First-principles data

r²SCAN+rVV10 predicts that a NdTe(100)/Rh(111) stack has a work of separation of 2.72 J/m², a shortest distance across of 2.59 Å and a contact potential of -2.22 eV.
r²SCAN+rVV10 predicts that an Ir2P(100)/MgTe(11-20) stack has a shortest distance across of 2.60 Å and an interface dipole of 0.92 eV.